We ran PBEsol on HSE06 geometries on F on O's site next to interstitial H in monoclinic HfO2 (space group P21/c) (charge +1, spin 1/2, on the O site with 3 Hf at a mean 2.08 Å, about C1 symmetry, nucleus: Hf with 7 O at 2.05 to 2.27 Å, 5.66 Å from the atom with the most spin) (remark: this charge is never the stable one) and found that its net spin on the atom (in its Voronoi cell) is 0.013 electrons.

When interstitial Si (Si$_\text{i}$) in 4H-silicon carbide (4H polytype, charge +3, spin 1/2, about C3v symmetry, nucleus: Si with 4 C at 1.83 to 2.06 Å and 1 Si at 2.36 Å, 2.36 Å from the atom with the most spin, mean of 3 alike) is calculated with r2SCAN on HSE06 geometries (remark: this charge is never the stable one), the net spin on the atom (in its Voronoi cell) is 0.036 electrons.

We ran PBEsol on HSE06 geometries on the Ge–H complex (Ge$_\text{Si}$–H$_\text{i}$) in c-silicon (charge 0, spin 1/2, about C3v symmetry, nucleus: Si with 4 Si at 2.33 to 2.36 Å, 3.52 Å from the atom with the most spin, mean of 3 alike) (remark: this charge is never the stable one; probably depends on the cell's size) and found that its net spin on the atom (in its Voronoi cell) is 0.014 electrons.

We ran DD-PBE0 on HSE06 geometries on S on N's site in β-Si3N4 (space group P63/m) (charge -2, spin 1/2, on the N site with 3 Si at a mean 1.74 Å, about C1 symmetry, nucleus: Si with 4 N at 1.69 to 1.75 Å, 5.46 Å from the atom with the most spin) (remark: this charge is never the stable one) and found that its net spin on the atom (in its Voronoi cell) is 0.005 electrons.

When an O monovacancy (V$_\text{O}$) in tetragonal rutile tin dioxide (charge +1, spin 1/2, about C2v symmetry, nucleus: Sn with 6 O at 2.05 to 2.09 Å, 4.82 Å from the atom with the most spin, mean of 4 alike) is calculated with DD-PBE0 on HSE06 geometries, the net spin on the atom (in its Voronoi cell) is 0.002 electrons.

When Sc on Si's site in alpha-quartz SiO2 (space group P3221) (charge 0, spin 1/2, about C1 symmetry, nucleus: Si with 4 O at 1.59 to 1.67 Å, 1.67 Å from the atom with the most spin) is calculated with r2SCAN on HSE06 geometries (remark: HSE06, which gave the structure, may spread the hole too far), the net spin on the atom (in its Voronoi cell) is -0.011 electrons.

We ran r2SCAN on HSE06 geometries on Hg replacing Ga (Hg$_\text{Ga}$) in InGaZnO$_{4}$ (IGZO) (space group P2/m, No. 10) (Ga and Zn ordered in rows, charge 0, spin 1/2, about Cs symmetry, nucleus: Hg with 5 O at 2.09 to 2.21 Å, part of the defect, 2.18 Å from the atom with the most spin) and found that its net spin on the atom (in its Voronoi cell) is 0.180 electrons.

We ran r2SCAN on HSE06 geometries on a La monovacancy (V$_\text{La}$) in A-type lanthanum oxide (charge 0, spin 1/2, about C1 symmetry, nucleus: La with 7 O at 2.27 to 2.86 Å, 3.35 Å from the atom with the most spin) (remark: a lower, rearranged state exists; the state is in doubt) and found that its net spin on the atom (in its Voronoi cell) is 0.004 electrons.